DFT results

With a learned potential, harmonic, on a structure that the potential relaxed and DFT didn't, we obtain for hexagonal intermetallic Zr5Pt3 (space group P6_3/mcm) a minimum optical mode frequency at Γ from a machine-learning force field (MLFF, imaginary modes negative) of 43 1/cm, a MLIP highest zone-center phonon frequency without the non-analytical correction of 283 1/cm, a MLIP-predicted frequency of the softest cell-doubling mode (negative for an unstable mode) of 42 1/cm, a frequency of the most unstable phonon mode with a machine-learned interatomic potential (negative, or 0 if all modes are stable) of 0 1/cm, a highest phonon wavenumber calculated with a machine-learning force field of 283 1/cm and a ⟨ω_ph⟩ (ML potential) of 129 1/cm.